DFT results

[DFT-r2SCAN] MnSnF₄ [No. 2], 119Sn Mössbauer spectroscopy: δIS (Sn, rel. to CaSnO₃ or SnO₂) = 3.83 mm/s, tin quadrupole splitting Δ = 1.62 mm/s, Sn-site Vzz = -19.1 ×10²¹ V/m², (Vxx − Vyy)/Vzz at the Sn site = 0.34